Calculated properties

Calculations on monoclinic NiCo3MoV (space group C2, no. 5) with PET-OMat-S (machine-learned potential) yield a transverse sound velocity vt of the polycrystalline aggregate of 3.067 km s⁻¹ and a Debye temperature (elastic) of 449.7 K. With PET-OMat-S (machine-learned potential), we obtain for orthorhombic Pt3Pd2La (space group Cmmm, no. 65) a transverse sound velocity vt of the polycrystalline aggregate of 2.033 km s⁻¹ and a Debye temperature (elastic) of 254.8 K. Calculations on cubic ordered Si0.875Ge0.125 (space group P-43m, no. 215) with PBEsol yield a transverse sound velocity vt of the polycrystalline aggregate of 4.684 km s⁻¹ and a Debye temperature (elastic) of 565.5 K. With EAM (force field), we obtain for monoclinic PdAgCo5 (space group P2_1/m, no. 11) a transverse sound velocity vt of the polycrystalline aggregate of 2.427 km s⁻¹ and a Debye temperature (elastic) of 348.0 K. Calculations on cubic ordered Si0.375Ge0.625 (space group P-43m, no. 215) with MACE-MPA-0 (machine-learned potential) yield a transverse sound velocity vt of the polycrystalline aggregate of 3.208 km s⁻¹ and a Debye temperature (elastic) of 378.7 K. With PBE, we obtain for tetragonal CrZrHfN3 (space group I4mm, no. 107) a transverse sound velocity vt of the polycrystalline aggregate of 3.939 km s⁻¹ and a Debye temperature (elastic) of 580.9 K. With Stillinger-Weber (force field), we obtain for Cd3ZnTeSe3 (space group R3m) a transverse sound velocity vt of the polycrystalline aggregate of 2.244 km s⁻¹ and a Debye temperature (elastic) of 245.5 K. With SevenNet-0 (machine-learned potential), we obtain for Al2TaNbO8 (space group Immm) a transverse sound velocity vt of the polycrystalline aggregate of 4.166 km s⁻¹ and a Debye temperature (elastic) of 628.9 K. Calculations on monoclinic CdZn3S2SeTe (space group Cm, no. 8) with PET-MAD-S 1.6 (machine-learned potential) yield a transverse sound velocity vt of the polycrystalline aggregate of 2.183 km s⁻¹ and a Debye temperature (elastic) of 252.5 K. Calculations on monoclinic SnZn2GeO6 (space group C2/m, no. 12) with PBEsol yield a transverse sound velocity vt of the polycrystalline aggregate of 3.394 km s⁻¹ and a Debye temperature (elastic) of 498.5 K. Calculations on trigonal Ga3LiNa2S3Se3 (space group P31m, no. 157) with MACE-MPA-0 (machine-learned potential) yield a transverse sound velocity vt of the polycrystalline aggregate of 1.963 km s⁻¹ and a Debye temperature (elastic) of 241.4 K. With PBE, we obtain for ScIn3O6 (space group R3) a transverse sound velocity vt of the polycrystalline aggregate of 3.178 km s⁻¹ and a Debye temperature (elastic) of 451.8 K.